First-principles data

With r2SCAN+rVV10, we obtain for Cs2CdSiSe4 [C2/c] a G of 9 GPa and a Young's modulus of 24 GPa. Calculations on rhombohedral Cu<sub>6</sub>HfTaTe<sub>7</sub>I [R3m] with r2SCAN+rVV10 yield a calculated bandgap of 0.2 eV. With r²SCAN, we obtain for CsNdCuTe3 [Cmcm] a width of the hyperbolic energy window of 0.60 eV. Calculations on Sc7As3Se6 [P4/mmm] with r²SCAN yield an enthalpy of formation of -1.8 eV atom⁻¹.